First-principles data

compound, space group, functional, result
monoclinic IrCs5O6, "C2/m, no. 12", r2SCAN, electric field gradient Vzz at Ir -14.9 ×10²¹ V/m²; EFG asymmetry parameter η at the Ir site 0.33; Ir NQCC (absolute value) 294 MHz; highest-frequency Ir NQR line 150 MHz
tetragonal PtRuScY, "P4mm, no. 99", r2SCAN, electric field gradient Vzz at Pt -18.0 ×10²¹ V/m²; EFG asymmetry parameter η at the Pt site 0.00
tetragonal IrNiYSi2, "I-4m2, no. 119", r2SCAN, electric field gradient Vzz at Ir -11.0 ×10²¹ V/m²; EFG asymmetry parameter η at the Ir site 0.00; Ir NQCC (absolute value) 217 MHz; highest-frequency Ir NQR line 109 MHz; EFG asymmetry parameter η at the Si site 0.31
tetragonal Ir4Rh5Ta4, "I4/m, no. 87", r2SCAN, electric field gradient Vzz at Ir 4.67 ×10²¹ V/m²; EFG asymmetry parameter η at the Ir site 0.75